| Crystal | Symmetry | Functional | a [Å] | Unit-cell edge length c [Å] | Density [g/cc] | Mean NN distance [Å] | Shortest Sb–neighbor distance in the first coordination shell [Å] | Largest Sb–ligand distance in the first coordination shell [Å] |
|---|---|---|---|---|---|---|---|---|
| Ga2AlSb3 | I-4m2 | r2SCAN | 4.355 | 18.41 | 5.057 | 2.662 | 2.659 | 2.670 |